| Formula | System | Functional | Remark | Result |
|---|---|---|---|---|
| NH₂/H-terminated Si(100)-(2×1) (one of each per dimer, all NH₂ on the same side of the dimer row) | O atom (in ClMoO2; bonded to Mo; one of 2 alike) of the adsorbed product of the step N-H* + MoO2Cl2 → N-MoO2Cl* + HCl, adsorbed at a surface density of 0.85 × 10¹⁴ per cm² | HSE06 ΔSCF on r2SCAN+rVV10 geometries | not checked against measurements; the product may have lower forms; less sure, as electrons probably drifted into a level that the hole pulls down | core-level O 1s binding-energy shift (relative to O bonded to Mo in gaseous MoO2Cl2) -3.34 eV |
| gas-phase MoO₂I₂ + SiCl₂ → MoO₂(SiCl₂I)I insertion intermediate | singlet, with both the reactant and the product bonds | ωB97X-D3(BJ) | - | Mo-I distance (bond that the reaction breaks) 2.88 Å; Mo-I Mayer bond order (bond that the reaction breaks) 0.58; Mo-Si distance (bond that the reaction forms) 2.49 Å; Mo-Si Mayer bond order (bond that the reaction forms) 0.84; Si-I distance (bond that the reaction forms) 2.48 Å; Si-I Mayer bond order (bond that the reaction forms) 0.92 |